DFT results

compound  symmetry  theory  remark  result
KPbTaSe4  P21/m, #11  r²SCAN+rVV10  -  electrons per atom (filled shells, K 3p) 6.0; band centre from the valence band top (filled shells, K 3p) -13.19 eV; electrons per atom (filled shells, Pb 6s) 2.0; band centre from the valence band top (filled shells, Pb 6s) -6.90 eV; electrons per atom (filled shells, Pb 6p) 1.5; electrons per atom (filled shells, Ta 5d) 3.7
calcium gluconate (C12H22CaO14)  C2, #5  r²SCAN+rVV10  -  calculated band gap 5.30 eV
Fe2CoPdPt4  P4mm, #99  r2SCAN  metallic, and in good metals electrons carry most of the heat  bulk over shear modulus 2.58; longitudinal sound speed 4.63 km/s; transverse sound speed 2.34 km/s; mean sound speed 2.63 km/s; Debye temperature 324 K; minimum lattice thermal conductivity 0.89 W/(m K)
UBrCl2  Cmcm, #63  r²SCAN+rVV10  -  quadrupole coupling size (Cl) 9.82 MHz; highest NQR line (Cl) 5.07 MHz
Pt6AlGe  I-42m  r2SCAN  -  states at the Fermi level 0.52 per eV per atom
SrMgCu2Si2  P-3m1, #164  r2SCAN  -  formation energy -0.31 eV per atom
Mg2PdAl6  P-3m1  r2SCAN  -  elastic constant (C11) 129 GPa; elastic constant (C12) 67.7 GPa; elastic constant (C13) 46.1 GPa; elastic constant (C33) 162 GPa; elastic constant (C44) 8.5 GPa; elastic constant (C14) 1.7 GPa
Ba2PdPt  P21/m, #11  r2SCAN  -  reflectance (450 nm) 40 %; reflectance (550 nm) 43 %; reflectance (633 nm) 40 %; reflectance (650 nm) 40 %
MnAu2(CN)8·8H2O  P-1  r²SCAN+rVV10  -  bulk over shear modulus 2.51; longitudinal sound speed 3.34 km/s; transverse sound speed 1.71 km/s; mean sound speed 1.91 km/s; Debye temperature 248 K; minimum lattice thermal conductivity 0.72 W/(m K)
ZrMn12  C2, #5  r2SCAN  -  nearest neighbours (Mn–Mn) 2.47 Å; nearest neighbours (Zr–Mn) 2.97 Å
Li3(SO3)(OH)  P21/m, #11  r²SCAN+rVV10  -  volume 10.1 Å³ per atom
BiSbTeO6  P-31c, #163  r2SCAN  -  gap slope with pressure -12.1 meV/GPa; calculated gap slope with log volume 1.48 eV; calculated least direct gap slope with log volume 1.48 eV; hydrostatic bulk modulus 122 GPa
Cu2MgCr4S8  R-3m, #166  r2SCAN  -  electron density of states mass 1.1 m_e; effective density of conduction states at 300 K 2.7e+19 per cm³; distance to the next conduction band of its spin 0.55 eV; distance to the conduction bottom of the other spin 0.28 eV; hole mass 2.5 m_e; hole density of states mass 3.3 m_e
Na2Ca2F7  P-4m2, #115  r2SCAN  -  nearest neighbours (Na–F) 2.19 Å; nearest neighbours (F–F) 2.22 Å; nearest neighbours (Ca–F) 2.33 Å
La5AgSe8  I-4  r²SCAN+rVV10 shifted to the HSE06 gap  -  refractive index at long wavelengths 2.87; electronic permittivity 8.21; refractive index at 589 nm 3.21; birefringence at long wavelengths 0.018; birefringence at 589 nm 0.053; onset of direct absorption at 1 per μm 2.50 eV
IrPdPt6  P4/mmm, #123  r2SCAN  -  colour CIELAB (L*) 90; colour CIELAB (a*) 0.00; colour CIELAB (b*) 3; colour CIELAB (C*) 3